Computed values

| formula | space group | system | method | result |
|---|---|---|---|---|
| hexagonal LaRhGa(10-10) surface | P-62m | 18.4-Å-thick slab | r2SCAN | density of states within about 0.2 eV of the Fermi energy 0.740 states/eV per atom |
| orthorhombic CoNiSi(110) surface | Pnma | 4.4-Å-thick slab | PBEsol+DMFT | computed E<sub>g</sub> 0.0 eV |
| orthorhombic PrOI | Cmme | Br replacing I, 1 of 8 replaced | rVV10 | a 5.816 Å; b lattice parameter 5.819 Å; lattice parameter c 9.031 Å; mean distance between the dopant and its 17 nearest neighbours 3.810 Å; relative change in mean atomic volume -1.286 % |
| tetragonal IrZnGa<sub>4</sub> | I4/mcm | neutral Zn-on-Ga antisite defect, 24-atom host supercell | HSEsol+SOC | density of states within about 0.4 eV of the Fermi energy 0.350 states/eV per atom |